Calculations on GaIn3O (Pm-3m, #221) (on the lattice of Y3GaO) with r2SCAN meta-GGA yield a mean density of states in a window of roughly ±0.2 eV centred on EF of 0.500 states/eV per atom, an elastic stiffness constant C11 of 67.63 GPa, an elastic stiffness constant C12 of 61.50 GPa and an elastic stiffness constant C44 of -14.75 GPa.
With HISS, we obtain for ZnCo2Sc3 (P4/mmm, #123) a mean density of states in a window of roughly ±0.2 eV centred on EF of 0.386 states/eV per atom, a spin polarisation near the Fermi level of 47.78 % and a maximum local spin moment of 1.621 Bohr magnetons.